With DFT (PBEsol), we obtain for PdSnTi$_6$ (Pm$\bar{3}$) a volume of 16.4 Å³ per atom.
With DFT (LDA), we obtain for Se$_2$TlY (P6$_3$/mmc) a volume of 26.6 Å³ per atom.